DFT results

We ran r2SCAN shifted to the HSE06 gap on cubic Fr2HgF6 (Fm-3m) and found that its optical absorption coefficient for vertical transitions at a wavelength of 589 nm is 0.00 per μm and its maximum theoretical PV efficiency for a 0.5-micrometer-thick absorber (direct absorption only) is 4.4 %.